Q: What does DFT-r2SCAN give for a B-on-Zr substitution (BZr) in orthorhombic perovskite PZO (No. 55)?
A: The distance from the B atom to its nearest neighbour, O (charge +1) is 1.39 Å, the displacement of the B atom from the lattice site (charge +1) is 1.17 Å, the distance from the B atom to its nearest neighbour, O (charge -1) is 1.39 Å, the displacement of the B atom from the lattice site (charge -1) is 1.15 Å, the distance from the B atom to its nearest neighbour, O (charge -5) is 1.37 Å and the displacement of the B atom from the lattice site (charge -5) is 1.32 Å.